tetragonal InRh₂CoB [P4/mmm]; r2SCAN; formation energy -0.3 eV per atom
monoclinic Ag₃SiP₇ [P2₁/m]; r2SCAN; formation energy -0.1 eV per atom
monoclinic TiSc₂Cs₂Se₆ [C2/m]; r2SCAN+rVV10; formation energy -1.7 eV per atom
C14H14ClNO6 [P-1]; r2SCAN+rVV10; formation energy -0.4 eV per atom
rhombohedral Pt₂Te₄Cl [R3̄m]; r2SCAN+rVV10; formation energy -0.5 eV per atom
MoGa4 [Im-3m]; r2SCAN; formation energy -0.2 eV per atom
orthorhombic IrCoFeV [Pmmm]; r2SCAN; formation energy -0.2 eV per atom
tetragonal ZrPS [P4/nmm]; r2SCAN; formation energy -1.4 eV per atom
ScPd2Zn10 [Fmmm]; r2SCAN; formation energy -0.3 eV per atom
orthorhombic BaBr₂; r2SCAN+rVV10; formation energy -2.6 eV per atom [lab value: formation enthalpy -758 kJ/mol (PbCl2 type)]
trigonal Bi₂Li₂KRb₃ [P3m1]; r2SCAN+rVV10; formation energy -0.5 eV per atom
Y8Cu [P-62m]; r2SCAN; formation energy 0.0 eV per atom
monoclinic Zn₂Pt₅Pd₂ [C2/m]; r2SCAN; formation energy -0.3 eV per atom
Cs8As2Se [Immm]; r2SCAN+rVV10; formation energy -0.7 eV per atom
orthorhombic Ga₂Au₉Sr₃ [Immm]; r2SCAN; formation energy -0.6 eV per atom
orthorhombic Zn₅Pt₄La₂ [Fmmm]; r2SCAN; formation energy -0.8 eV per atom
rhombohedral ZnPtPdLa [R3m]; r2SCAN; formation energy -0.9 eV per atom
tetragonal ZnIrCa₂C [P4/mmm]; r2SCAN; formation energy -0.3 eV per atom
hexagonal Pd₂La₂GeSb [P6̄m2]; r2SCAN; formation energy -1.1 eV per atom
orthorhombic SnPdRh [Pnma]; r2SCAN; formation energy -0.5 eV per atom
monoclinic Fe₂BaRbCl₈ [C2/m]; r2SCAN+U+rVV10; formation energy -1.7 eV per atom
tetragonal RuCoSrP₂ [I4̄m2]; r2SCAN; formation energy -0.9 eV per atom
orthorhombic AlFeCu₂Sr₂O₇ [Ima2]; r2SCAN+U; formation energy -2.2 eV per atom
monoclinic MnH₂I₂ [C2/m]; r2SCAN+U+rVV10; formation energy -0.5 eV per atom